## VCrIrSi (F-43m, No. 216)
DFT-r2SCAN results
real part of the dielectric function at 633 nm: 18
optical dielectric constant (imaginary part, 633 nm): 48

## TiNi6Zn (P4/mmm, No. 123)
DFT-r2SCAN results
real part of the dielectric function at 633 nm: -7.1
optical dielectric constant (imaginary part, 633 nm): 38

## BaHfBi2 (R-3m, No. 166)
r2SCAN+rVV10 results
real part of the dielectric function at 633 nm: 3.6
optical dielectric constant (imaginary part, 633 nm): 11

## WCoRuIr (Pmmm, No. 47)
DFT-r2SCAN results
real part of the dielectric function at 633 nm: -3.4
optical dielectric constant (imaginary part, 633 nm): 55

## Ni3RhGa4 (R3, No. 146)
DFT-r2SCAN results
real part of the dielectric function at 633 nm: 2.7
optical dielectric constant (imaginary part, 633 nm): 19

## Pd3AuSn (C2/c, No. 15)
DFT-r2SCAN results
real part of the dielectric function at 633 nm: -6.3
optical dielectric constant (imaginary part, 633 nm): 14

## AuZnBi (R-3m, No. 166)
r2SCAN+rVV10 results
real part of the dielectric function at 633 nm: -14
optical dielectric constant (imaginary part, 633 nm): 18

## Ba2Pt4CuIn3 (P-4m2)
DFT-r2SCAN results
real part of the dielectric function at 633 nm: -5.5
optical dielectric constant (imaginary part, 633 nm): 12

## Sc2Pt4Ga3 (C2/m)
DFT-r2SCAN results
real part of the dielectric function at 633 nm: -2.8
optical dielectric constant (imaginary part, 633 nm): 19

## Mg4PdBi (C2/c)
DFT-r2SCAN results
real part of the dielectric function at 633 nm: -8.0
optical dielectric constant (imaginary part, 633 nm): 25

## BaSrGe3 (Cmmm, No. 65)
DFT-r2SCAN results
real part of the dielectric function at 633 nm: 6.2
optical dielectric constant (imaginary part, 633 nm): 11

## Nb3Mo2Rh (P4/mmm, No. 123)
DFT-r2SCAN results
real part of the dielectric function at 633 nm: -14
optical dielectric constant (imaginary part, 633 nm): 44

## Sr4InSi3 (Pmm2)
DFT-r2SCAN results
real part of the dielectric function at 633 nm: 9.2
optical dielectric constant (imaginary part, 633 nm): 11

## TaP (P-6m2, No. 187)
DFT-r2SCAN results
real part of the dielectric function at 633 nm: 13
optical dielectric constant (imaginary part, 633 nm): 22

## Sc2TiNi2 (P4/mbm, No. 127)
DFT-r2SCAN results
real part of the dielectric function at 633 nm: -0.06
optical dielectric constant (imaginary part, 633 nm): 20

## Nd2Ni2Cd (P4/mbm, No. 127)
DFT-r2SCAN results
real part of the dielectric function at 633 nm: -5.0
optical dielectric constant (imaginary part, 633 nm): 22

## Zr2Zn3In (Fmmm)
DFT-r2SCAN results
real part of the dielectric function at 633 nm: 3.3
optical dielectric constant (imaginary part, 633 nm): 18

## Ca5Zn4Ga (P4/mmm)
DFT-r2SCAN results
real part of the dielectric function at 633 nm: -3.0
optical dielectric constant (imaginary part, 633 nm): 8.7

## MgIrGe (Pnma, No. 62)
DFT-r2SCAN results
real part of the dielectric function at 633 nm: 1.1
optical dielectric constant (imaginary part, 633 nm): 21

## RhTi3Te6 (R-3, No. 148)
DFT-r2SCAN results
real part of the dielectric function at 633 nm: 3.4
optical dielectric constant (imaginary part, 633 nm): 14

## ScZr2Zn2 (Cmcm)
DFT-r2SCAN results
real part of the dielectric function at 633 nm: 2.1
optical dielectric constant (imaginary part, 633 nm): 23

## SrMg2Pt2 (I4/mmm, No. 139)
DFT-r2SCAN results
real part of the dielectric function at 633 nm: 3.7
optical dielectric constant (imaginary part, 633 nm): 13

## ZrPd5 (C2/m, No. 12)
DFT-r2SCAN results
real part of the dielectric function at 633 nm: 5.2
optical dielectric constant (imaginary part, 633 nm): 27

## Sc3Zr3TiN8 (R-3m, No. 166)
DFT-r2SCAN results
real part of the dielectric function at 633 nm: 7.0
optical dielectric constant (imaginary part, 633 nm): 0.82